Calculated properties

compound; case; theory; remark; result
Mn diffusion along the coincidence interface of Cu(111) with two sheets of graphene; matched at 12:13 surface cells, rotated by 16.1°, graphene strained by -1.5% and -1.5%; rev-vdW-DF2; "the same calculation in r2SCAN missed its lab check; an idealized interface"; "excess energy of Mn on a substitutional site over the most favorable Mn configuration there 0.00 eV; energy of the Mn_Cu–V_Cu pair relative to the most stable Mn state there 0.80 eV; energy of the Mn interstitial/interstitialcy relative to the lowest-energy Mn configuration there 0.93 eV"
reaction MoCp(CO)2(NO)(g) + 3/2 HCHO(g) → Mo(s) + 3/2 C2H2(g) + HCN(g) + 9/2 CO(g) + 2 H2(g); -; ωB97M(2) with measured sublimation enthalpies; the same calculation in ωB97M-V missed its lab check; ΔH_rxn(298 K) 4.21 eV